DFT results

Mn4NbTa (F-43m, No. 216) by r2SCAN meta-GGA → states at Fermi level with spin-orbit coupling 0.90 per eV per atom, cohesive energy with spin-orbit coupling 4.49 eV/atom
BiLa4SbSe2 (P2/m, No. 10) by r2SCAN+rVV10 → states at Fermi level with spin-orbit coupling 0.45 per eV per atom
Au2RuCl6 (C2/c) by r2SCAN+rVV10 → states at Fermi level with spin-orbit coupling 0.32 per eV per atom
Ba2AgSb2 (C2/m) by r2SCAN+rVV10 → states at Fermi level with spin-orbit coupling 0.015 per eV per atom
PtFe2 (Immm, No. 71) by r2SCAN meta-GGA → states at Fermi level with spin-orbit coupling 0.57 per eV per atom, cohesive energy with spin-orbit coupling 5.00 eV/atom
Rh6BSb2 (C2/m) by r2SCAN meta-GGA → states at Fermi level with spin-orbit coupling 0.69 per eV per atom
MnZr6Sb2 (P-62m, No. 189) by r2SCAN meta-GGA → states at Fermi level with spin-orbit coupling 0.57 per eV per atom
GaAu2Ca (R-3m, No. 166) by r2SCAN meta-GGA → states at Fermi level with spin-orbit coupling 0.40 per eV per atom
Au4Ag7Sb (C2/m, No. 12) by r2SCAN meta-GGA → states at Fermi level with spin-orbit coupling 0.26 per eV per atom
Zn2Au4Zr3 (C2/m, No. 12) by r2SCAN meta-GGA → states at Fermi level with spin-orbit coupling 0.34 per eV per atom
TbIr2Si2 (I4/mmm) by r2SCAN meta-GGA → states at Fermi level with spin-orbit coupling 0.37 per eV per atom
RuTa3B7 (Cmcm, No. 63) by r2SCAN meta-GGA → states at Fermi level with spin-orbit coupling 0.21 per eV per atom, cohesive energy with spin-orbit coupling 7.10 eV/atom